Calculations on wurtzite GaN with Be on 25% of the cation sites and Sn on 25% of the cation sites (stress-free, one quasi-random Ga24Be12Sn12N48 cell) with DFT (r2SCAN) (remark: not checked against measurements) yield a piezoelectrically stiffened longitudinal sound velocity along the c axis of 7.55 km s⁻¹.
Calculations on Si-doped wurtzite Al0.75Sc0.25N with Si on 6.25% of cation sites and charge-compensating vacancies on 2.08% of cation sites ((0001) epitaxial film, +1% biaxial strain, alloy modeled by one Al32Sc12Si3N48 SQS) with DFT (LDA) (remark: not checked against measurements) yield a piezoelectrically stiffened longitudinal sound velocity along the c axis of 8.80 km s⁻¹.
Calculations on wurtzite-structure GaN with 16.7% of its cation sites occupied by Er (unstressed, disorder represented by a single Ga40Er8N48 quasirandom cell) with DFT (LDA) (remark: not checked against measurements) yield a piezoelectrically stiffened longitudinal sound velocity along the c axis of 6.63 km s⁻¹.
Calculations on wurtzite AlN with B on 4.17% of the cation sites ((0001) film at -1% biaxial strain, one quasi-random Al46B2N48 cell) with DFT (LDA) (remark: not checked against measurements) yield a piezoelectrically stiffened longitudinal sound velocity along the c axis of 11.30 km s⁻¹.
Calculations on P-doped wurtzite Al0.67Sc0.33N (4.17% anion substitution) (unstressed, disorder represented by a single Al32Sc16P2N46 quasirandom cell) with hybrid DFT (HSE06) yield a piezoelectrically stiffened longitudinal sound velocity along the c axis of 9.02 km s⁻¹.
With hybrid DFT (HSE06), we obtain for wurtzite AlN with Mg on 2.08% of the cation sites and O on 2.08% of the anion sites (stress-free, one quasi-random Al47MgN47O cell) a piezoelectrically stiffened longitudinal sound velocity along the c axis of 11.07 km s⁻¹.
With DFT (LDA), we obtain for wurtzite AlN ((0001) film at +1% biaxial strain) (remark: not checked against measurements) a piezoelectrically stiffened longitudinal sound velocity along the c axis of 10.74 km s⁻¹.
Calculations on wurtzite GaN alloyed with Sr and Zr at 25% and 25% of the cation sites, respectively (unstressed, disorder represented by a single Ga24Sr12Zr12N48 quasirandom cell) with r2SCAN+rVV10 (remark: not checked against measurements) yield a piezoelectrically stiffened longitudinal sound velocity along the c axis of 5.48 km s⁻¹.
Calculations on wurtzite-structure AlN with 33.3% of its cation sites occupied by In (unstressed, disorder represented by a single Al32In16N48 quasirandom cell) with hybrid DFT (HSE06) yield a piezoelectrically stiffened longitudinal sound velocity along the c axis of 8.48 km s⁻¹.
Calculations on wurtzite ZnO with Mg on 33.3% of the cation sites ((0001) film at +1% biaxial strain, one quasi-random Zn32Mg16O48 cell) with DFT (r2SCAN) (remark: not checked against measurements) yield a piezoelectrically stiffened longitudinal sound velocity along the c axis of 6.61 km s⁻¹.
With hybrid DFT (HSE06), we obtain for wurtzite AlN alloyed with Zn and Ta at 25% and 12.5% of the cation sites, respectively (unstressed, disorder represented by a single Al30Zn12Ta6N48 quasirandom cell) a piezoelectrically stiffened longitudinal sound velocity along the c axis of 7.65 km s⁻¹.
With r2SCAN+rVV10, we obtain for wurtzite-structure Al0.75Sc0.25N with 16.7% of its cation sites occupied by Y (unstressed, disorder represented by a single Al28Sc12Y8N48 quasirandom cell) a piezoelectrically stiffened longitudinal sound velocity along the c axis of 8.07 km s⁻¹.
With hybrid DFT (HSE06), we obtain for wurtzite AlN with Sc on 50% of the cation sites (stress-free, one quasi-random Al24Sc24N48 cell) a piezoelectrically stiffened longitudinal sound velocity along the c axis of 7.93 km s⁻¹.
With hybrid DFT (HSE06), we obtain for wurtzite-structure Al0.83Sc0.17N with 16.7% of its cation sites occupied by Ga (unstressed, disorder represented by a single Al32Sc8Ga8N48 quasirandom cell) a piezoelectrically stiffened longitudinal sound velocity along the c axis of 9.29 km s⁻¹.
With DFT (LDA), we obtain for wurtzite-structure AlN with 25% of its cation sites occupied by Lu (unstressed, disorder represented by a single Al36Lu12N48 quasirandom cell) a piezoelectrically stiffened longitudinal sound velocity along the c axis of 7.20 km s⁻¹.
Calculations on wurtzite-structure Al0.67Sc0.33N with 16.7% of its cation sites occupied by Y (unstressed, disorder represented by a single Al24Sc16Y8N48 quasirandom cell) with DFT-PBEsol yield a piezoelectrically stiffened longitudinal sound velocity along the c axis of 7.49 km s⁻¹.
Calculations on w-AlN:Sc with Sc at 25% of cation sites, located in every other (0001) cation plane (Al36Sc12N48 cell at its equilibrium lattice parameters) with DFT (LDA) yield a piezoelectrically stiffened longitudinal sound velocity along the c axis of 9.30 km s⁻¹.
With DFT-PBEsol, we obtain for wurtzite GaN alloyed with Ca and Ta at 25% and 12.5% of the cation sites, respectively (unstressed, disorder represented by a single Ga30Ca12Ta6N48 quasirandom cell) (remark: not checked against measurements) a piezoelectrically stiffened longitudinal sound velocity along the c axis of 5.27 km s⁻¹.
Calculations on wurtzite-structure Al0.83Sc0.17N with 33.3% of its cation sites occupied by Ga (unstressed, disorder represented by a single Al24Ga16Sc8N48 quasirandom cell) with DFT (LDA) yield a piezoelectrically stiffened longitudinal sound velocity along the c axis of 8.63 km s⁻¹.
With hybrid DFT (HSE06), we obtain for Si-doped wurtzite Al0.67Sc0.33N with Si on 6.25% of cation sites and charge-compensating vacancies on 2.08% of cation sites (unstressed, disorder represented by a single Al28Sc16Si3N48 quasirandom cell) a piezoelectrically stiffened longitudinal sound velocity along the c axis of 8.67 km s⁻¹.
Calculations on wurtzite Al0.75Sc0.25N with La on 2.08% of the cation sites (stress-free, one quasi-random Al35Sc12LaN48 cell) with DFT-PBEsol yield a piezoelectrically stiffened longitudinal sound velocity along the c axis of 8.84 km s⁻¹.
With DFT (LDA), we obtain for wurtzite AlN with Lu on 33.3% of the cation sites ((0001) film at -3% biaxial strain, one quasi-random Al32Lu16N48 cell) (remark: not checked against measurements) a piezoelectrically stiffened longitudinal sound velocity along the c axis of 6.86 km s⁻¹.
With hybrid DFT (HSE06), we obtain for wurtzite AlN alloyed with Zn and Ta at 4.17% and 2.08% of the cation sites, respectively (unstressed, disorder represented by a single Al45Zn2TaN48 quasirandom cell) a piezoelectrically stiffened longitudinal sound velocity along the c axis of 10.36 km s⁻¹.
Calculations on wurtzite AlN with Sc on 50% of the cation sites, with the dopants filling adjacent basal planes in turn (stress-free, Al24Sc24N48 cell) with hybrid DFT (HSE06) yield a piezoelectrically stiffened longitudinal sound velocity along the c axis of 8.69 km s⁻¹.